Crystal & Case & Method & Remark & Negative-ion vertical detachment energy [eV] \\
\hline
gaseous ZnEtF & name: ethylfluorozinc & PBE0-D3(BJ)//ωB97X-D3(BJ) & not checked against measurements; the ion is at best metastable & 0.94 \\